Formula & Symmetry & Case & Functional & Remark & Net spin on the atom (in its Voronoi cell) [electrons] \\
\hline
4H-SiC & P63mc & P on C's site next to interstitial O, 4H polytype, charge 0, spin 1/2, on the quasi-cubic site of C, about C1 symmetry, nucleus: P with 1 O at 1.56 Å and 3 Si at 2.11 to 2.14 Å, part of the defect, 2.91 Å from the atom with the most spin & PBEsol on HSE06 geometries & this charge is never the stable one; probably depends on the cell's size; sensitive to the k-mesh & 0.057 \\